First-principles data

tetragonal tantalum digermanide (TaGe2) in I4/mmm, #139
functional: r2SCAN
bulk modulus: 162 GPa

hexagonal Sc6PtAs2 in P-62m, #189
functional: r2SCAN
bulk modulus: 91 GPa

tetragonal MnCoAl5 in P4/mmm, #123
functional: r2SCAN
states at the Fermi level: 0.28 per eV per atom

monoclinic Li2SnSiS4 in Cm, #8
functional: r2SCAN
computed least direct gap with spin-orbit coupling: 2.35 eV

tetragonal CaTi2Bi2O in P4/mmm, #123
functional: r2SCAN
field gradient Vzz (Ca): 0.21 ×10²¹ V/m²
field gradient's asymmetry (Ca): 0.69
quadrupole coupling size (Ca): 0.210 MHz
highest NQR line (Ca): 0.043 MHz
field gradient Vzz (Ti): 7.98 ×10²¹ V/m²
field gradient's asymmetry (Ti): 0.39

monoclinic Na3Ni2OsO6 in C2/m, #12
functional: r2SCAN+U
electron mass (along a): 0.94 m_e
electron mass (along b): 0.95 m_e

TlMnVF6 in C2
functional: r2SCAN+U
electrons per atom (filled shells, Tl 6s): 1.9
band centre from the valence band top (filled shells, Tl 6s): -3.18 eV
electrons per atom (filled shells, Tl 6p): 0.3
band centre from the valence band top (filled shells, Tl 6p): -5.03 eV
electrons per atom (filled shells, Mn 3d): 5.1
band centre from the valence band top (filled shells, Mn 3d): -2.34 eV

Sr5Mg4Ga in P4/mmm
functional: r2SCAN
formation energy: -0.1 eV/atom

orthorhombic Nb12AuSn3 in Pmmm, #47
functional: r2SCAN
computed band gap: 0.0 eV

tetragonal ZrNi2In5 in I4/mmm, #139
functional: r2SCAN
states at the Fermi level: 0.39 per eV per atom

Rb2UB2O7 in C2/c
functional: r2SCAN
formation energy: -2.8 eV/atom

orthorhombic WMo in Cmme, #67
functional: r2SCAN
remark: metallic, and in good metals electrons carry most of the heat
bulk over shear modulus: 2.05
longitudinal sound speed: 5.76 km/s
transverse sound speed: 3.13 km/s
mean sound speed: 3.49 km/s
Debye temperature: 414 K
minimum lattice thermal conductivity: 1.1 W/(m K)